Simulation summary

Crystal	Case	Functional	Remark	Energy relative to AbBcBbA BcCaCcB stacking at 2 V/nm [meV per unit cell]
parallel bilayer of MoSi2N4 midway between AbBcBbA BcCaCcB and AbBcBbA CaAbAaC stacking	sites lettered from the bottom, anions in capitals, in an applied vertical field D/ε0, positive upward, atoms held fixed	rev-vdW-DF2	not checked against measurements	12.46